First-principles data

Crystal  Space group  System  Method  Result
Au3Bi2Sb2Y3  I213  -  a learned potential, at 300 K with vibrations, on a structure that the potential relaxed and DFT didn't  mean atomic volume at T = 300 K from a machine-learned force field with lattice vibrations 24.45 Å³/atom
AlF7Hf  P21  temperature: 300  r2SCAN  phonon thermal conductivity κph in the direction where it is highest, from the Boltzmann equation with r2SCAN at 300 K 5.44 W m⁻¹ K⁻¹; average LTC at 300 K excluding isotope scattering, from r2SCAN Boltzmann transport calculations 4.83 W m⁻¹ K⁻¹; four-phonon contribution to the total scattering rate of heat-carrying phonons at 300 K (BTE, r2SCAN) 8 %; mean free path above which phonons carry half of the heat at 300 K (Boltzmann transport, r²SCAN) 19.7 nm
CsSb2Zn  P21/c  -  r2SCAN  B0 14 GPa; shear modulus μ 7 GPa; Young's modulus 18 GPa
H2Hf3Pd  Pmmm  -  anisotropic Eliashberg theory in PBEsol  anisotropic Eliashberg Tc 3.7 K